According to HSE06-D3(BJ)//r²SCAN+rVV10, the etch step (*CH2)Si(CH3)3 + HF(g) + H2O(g) → *CH3 + H2O(g) + SiF(CH3)3(g) (HF breaking the last Si-C back bond, with H2O as the proton's relay) on α-cristobalite SiO2(101) with 4.9 single silanols per nm² (1.63 nm² cell) (remark: r2SCAN+rVV10 missed its lab check on barriers) has an Ea (from the adsorbed state) of 1.75 eV, a TS energy relative to isolated reactants of 0.39 eV, an activation energy of the reverse reaction starting from the adsorbed products of 2.32 eV and an effective activation energy Ea,eff (largest rise from any state to any subsequent state, desorption included) of 1.75 eV.